DFT results

At the HSE level, a Fe-for-Si substitution in 4H-silicon carbide (4H polytype, charge +1, spin 3/2, on the hexagonal site of Si, about C3v symmetry, nucleus: C with 4 Si at 1.88 to 1.89 Å, 4.74 Å from the atom with the most spin, mean of 3 alike) (remark: the ground state is unsure) shows a ¹³C Fermi contact term a of 2.25 MHz, a ¹³C anisotropic hyperfine parameter b (A∥ = a + 2b) of 0.59 MHz, an atomic spin population (Voronoi partitioning) of 0.011 electrons, a PAW-sphere s spin population of the atom of 0.001 electrons and a p-orbital spin population in the atom's PAW sphere of 0.006 electrons.